Simulation summary

crystal & space group & system & method & result \\
\hline
ordered ZnSn0.5Ge0.5N2 & I-4 & neutral Sn vacancy (V_Sn), at the Sn-rich extreme & DFT-r2SCAN & change in total magnetic moment 0.0 Bohr magnetons \\
CuLuO2 & P6_3/mmc & (10-10) slab, terminated by CuO2 over 2 Lu, from the bulk band edges & DFT-HSE06 & IP 5.8 eV \\